Q: What does DFT-r2SCAN give for Ga substituting for Hg in LaHg [P4/mmm] (under +3% of biaxial strain in the (001) plane, 1 in 16)?
A: The substitution energy is -0.14 eV.

Task: estimate the MACE-MPA-0 (machine-learned potential) result for Y substituting for Zr in HfZrO4 [Pc] (1 in 4).
Answer: substitution energy 1.43 eV

Task: estimate the PBEsol+D3(BJ) result for the Si_{As} defect in orthorhombic SrAuAs [Cmcm, no. 63] (under +3% of biaxial strain in the (10-10) plane (on the ordered crystal's own axes), 1 in 8) (remark: doubtful: it includes the strain energy of another functional's geometry).
Answer: substitution energy 0.43 eV

Q: What does PET-OMAD-S (machine-learned potential) give for Pt substituting for Ag in Y2CoAgSb2 [R3m] (1 in 4)?
A: The substitution energy is -1.62 eV.

Task: estimate the rSCAN result for the Si_{Ga} defect in beta-GaN (1 in 16) (remark: doubtful: it includes the strain energy of another functional's geometry).
Answer: substitution energy 0.20 eV

Q: What does PET-OMAD-S (machine-learned potential) give for the Bi_{Hf} defect in monoclinic HfZrS₄ [P2/m, no. 10] (1 in 4) (remark: doubtful: it includes the strain energy of another functional's geometry)?
A: The substitution energy is 4.74 eV.

Task: estimate the LAK result for the Nb_{Zr} defect in trigonal ZrTiN₂ [P3m1, no. 156] (1 in 9) (remark: doubtful: it includes the strain energy of another functional's geometry).
Answer: substitution energy 1.31 eV

Task: estimate the DFT-PBEsol result for the Cd_{Ag} defect in hexagonal SrAgAs [P6₃/mmc, no. 194] (1 in 8).
Answer: substitution energy 0.73 eV

Task: estimate the DFT-PBEsol result for the Mg_{Ga} defect in monoclinic InGaAl₂N₄ [Pm, no. 6] (1 in 4).
Answer: substitution energy 1.17 eV

Q: What does PET-OMat-S (machine-learned potential) give for the Sn_{In} defect (site 2 of 2) in trigonal ScInN₂ [P-3m1, no. 164] (1 in 9)?
A: The substitution energy is 0.14 eV.

Task: estimate the SevenNet-0 (machine-learned potential) result for the O_{N} defect (next to 1 Al, 1 In and 4 Sc) in tetragonal AlSc₂InN₄ [I4/mmm, no. 139] (1 in 16).
Answer: substitution energy -2.57 eV

Task: estimate the SevenNet-l3i5 (machine-learned potential) result for Au substituting for Li (site 1 of 2) in 9R Li [R-3m] (1 in 48).
Answer: substitution energy -1.54 eV

Q: What does DFT-r2SCAN give for the C_{N} defect in rhombohedral Zr₃N₂ [R-3c, no. 167] (1 in 12)?
A: The substitution energy is 2.14 eV.

Q: What does DFT (LDA) give for the P_{Te} defect (site 2 of 4) in monoclinic NbWTe₄ [Cm, no. 8] (1 in 24) (remark: doubtful: it includes the strain energy of another functional's geometry)?
A: The substitution energy is 0.41 eV.

Task: estimate the DFT-PBEsol result for the Cl_{S} defect in pyrite-type OsS₂ (1 in 32).
Answer: substitution energy 1.25 eV

Task: estimate the DFT-PBE result for Te substituting for Bi (next to 2 Li and 9 Na) in Na3Li3Bi2 [P-6m2] (1 in 6).
Answer: substitution energy -0.71 eV

Task: estimate the vdW-DF-cx result for the Pb_{Al} defect in hexagonal Al₂GaB₃N₃P₃ [P-62m, no. 189] (1 in 6) (remark: doubtful: it includes the strain energy of another functional's geometry).
Answer: substitution energy 4.37 eV

Q: What does SevenNet-l3i5 (machine-learned potential) give for the Bi_{Pb} defect in hexagonal PbZnS₂ [P6₃mc, no. 186] (1 in 8) (remark: doubtful: it includes the strain energy of another functional's geometry)?
A: The substitution energy is 0.81 eV.

Q: What does DFT-r2SCAN give for the Zn_{Ga} defect in tetragonal KGaF₄ [I-4m2, no. 119] (1 in 5) (remark: doubtful)?
A: The substitution energy is 4.12 eV.

Task: estimate the PET-OMat-S (machine-learned potential) result for the In_{Ga} defect in alpha-Ga₂O₃ [R-3c, no. 167] (1 in 16).
Answer: substitution energy 1.02 eV

Q: What does SevenNet-l3i5 (machine-learned potential) give for Ga substituting for Si (next to 4 Co) in Co2NiSi6 [P-3m1] (1 in 24)?
A: The substitution energy is 0.55 eV.

Q: What does DFT (LDA) give for the Mg_{Si} defect (site 3 of 6) in triclinic SiGe [P1, no. 1] (1 in 12) (remark: doubtful: it includes the strain energy of another functional's geometry)?
A: The substitution energy is 1.69 eV.

Q: What does PET-MAD-S 1.6 (machine-learned potential) give for the F_{S} defect in hexagonal WMoO₂S₂ [P-6m2, no. 187] (1 in 8) (remark: doubtful: it includes the strain energy of another functional's geometry)?
A: The substitution energy is -1.42 eV.

Task: estimate the DFT-PBEsol result for O substituting for N (site 2 of 3) in YSc4N5 [R-3m] (1 in 15) (remark: doubtful: it includes the strain energy of another functional's geometry).
Answer: substitution energy -2.95 eV

Q: What does rev-vdW-DF2 give for Sc substituting for Nb in TaNbS2Se2 [P-6m2] (1 in 4) (remark: doubtful: it includes the strain energy of another functional's geometry)?
A: The substitution energy is -0.57 eV.

Q: What does DFT-r2SCAN give for the Ge_{Ga} defect in trigonal ScInGa₂O₆ [P-3m1, no. 164] (1 in 6) (remark: doubtful: it includes the strain energy of another functional's geometry)?
A: The substitution energy is 2.31 eV.

Q: What does DFT (LDA) give for the Te_{Sb} defect in monoclinic Al₅As₃Sb₂ [C2, no. 5] (1 in 6) (remark: doubtful: it includes the strain energy of another functional's geometry)?
A: The substitution energy is 0.26 eV.

Q: What does DFT-r2SCAN give for the O_{N} defect (site 3 of 4) in monoclinic Sc₅AlN₆ [P2/m, no. 10] (1 in 12)?
A: The substitution energy is -2.94 eV.

Task: estimate the DFT-r2SCAN result for the C_{B} defect (next to 4 As) in trigonal InB₂PAs₂ [P3m1, no. 156] (1 in 8).
Answer: substitution energy 2.93 eV

Task: estimate the SevenNet-0 (machine-learned potential) result for Cd substituting for Ga in A15 Nb3Ga [Pm-3n] (1 in 8).
Answer: substitution energy 1.64 eV

Task: estimate the PET-MAD-S 1.6 (machine-learned potential) result for the Pt_{Cu} defect in L21 LaCu₂In (1 in 16).
Answer: substitution energy -1.10 eV

Q: What does PET-OMAD-S (machine-learned potential) give for Ga substituting for Si (next to 1 C) in Si3CGe2 [P3m1] (1 in 12)?
A: The substitution energy is 0.48 eV.